{"compound": "orthorhombic WReSe4", "space_group": "Pmmn", "system": "2D sheet, 1 layer thick", "method": "rVV10", "average DOS within approximately ±0.2 eV of the Fermi level [states/eV per atom]": 0.409}